We ran RPBE on rescaled r²SCAN geometries on Br bound to the N vacancy in TaN (#187) (Br coordination: 6 Ta + 8 N, vacancy E_f included, Br ref.: HBr with H2 evolved, N ref.: pure element) (remark: not checked against measurements) and found that its solution energy without ZPE correction is 8.42 eV and its dissolution energy with r2SCAN zero-point correction is 8.45 eV.
When an Mo atom dissolved interstitially in amorphous GeS2 (+4 charge state, Fermi level at the middle of the gap, averaged over supercells using the most stable site in each) is calculated with r2SCAN (remark: not checked against measurements; a learned potential made the glass; the guest binds to a flaw of the glass in some cells), the solution energy with respect to elemental bulk Mo is 4.04 eV and the E_sol (ref. free Mo atom) is -1.58 eV.
When gold replacing zirconium (Au_Zr) in ZrSi2 (#63) (element-rich limits at μi = μi(pure element) or where a vacancy formation energy reaches zero, other compounds neglected) is calculated with r2SCAN (remark: not checked against measurements), the solution energy of Au under Zr-rich conditions, relative to bulk Au is 3.67 eV and the solution energy of Au under Si-rich conditions, relative to bulk Au is 2.08 eV.
We ran r2SCAN on substitutional tantalum (Ta_W) in W (#223) (energetically preferred site among the inequivalent ones) (remark: not checked against measurements) and found that its Ta defect formation energy (reference: elemental bulk Ta) is -0.30 eV.
We ran r²SCAN+rVV10 on rescaled r²SCAN geometries on P bound to the Rh vacancy in RhSi (#62) (P coordinated by 5 Rh and 3 Si, one Si displaced from its site onto the Rh sublattice, vacancy formation energy included, P referenced to P2 gas and removed Rh to elemental Rh) (remark: not checked against measurements) and found that its solution energy without ZPE correction is 1.96 eV and its dissolution energy with r2SCAN zero-point correction is 2.00 eV.
We ran RPBE on r²SCAN geometries on a magnesium interstitial (Mg_i) in AlTa2C (#194) (remark: not checked against measurements; it pushes an atom of Al off its site) and found that its Mg defect formation energy (reference: elemental bulk Mg) is 2.94 eV.
We ran PBEsol on r²SCAN geometries on rhodium replacing nitrogen (Rh_N) in ZrN (#225) (element-rich limits at μi = μi(pure element) or where a vacancy formation energy reaches zero, other compounds neglected) (remark: not checked against measurements) and found that its solution energy of Rh under Zr-rich conditions, relative to bulk Rh is 2.61 eV and its solution energy of Rh under N-rich conditions, relative to bulk Rh is 5.59 eV.
We ran r2SCAN on gold replacing carbon (Au_C) in NbC (#225) (remark: not checked against measurements) and found that its heat of solution of gold (references: bulk Au, diamond-phase carbon) is 4.32 eV.
We ran r²SCAN on r²SCAN+rVV10 geometries on one Ar atom in a-SiOₓ (x = 1.5, Si44O66 model) (lowest-energy interstitial site of one cell, centre 3.26 Å from the nearest pristine host atom, shortest contact with the host Ar···O 3.27 Å) (remark: not checked against measurements; the glass is a bond-switching model) and found that its dissolution energy (referenced to the free gas, negative if favorable) is -0.06 eV.
We ran optB86b-vdW on r²SCAN geometries on iron replacing molybdenum (Fe_Mo) in MoSi2 (#139) (remark: not checked against measurements; may not be converged with the cell's size) and found that its heat of solution of iron (references: bulk Fe and bulk Mo) is 1.35 eV.
When an extra Be atom in porous OSG (SiCOH) with CH3:Si = 2:3 (for q = 0, averaged over cells with only the lowest-energy site of each counted) is calculated with DD-PBE0 on r²SCAN geometries (remark: not checked against measurements; the glass is a bond-switching model), the E_sol (ref. free Be atom) is -3.05 eV.
We ran RPBE on r²SCAN geometries on Y on Nb's site in NbSi2 (P6222) (rich limits set by the pure elements or spontaneous vacancies, ignoring other compounds) (remark: not checked against measurements) and found that its solution energy of Y under Nb-rich conditions, relative to bulk Y is 1.70 eV and its solution energy of Y under Si-rich conditions, relative to bulk Y is 0.12 eV.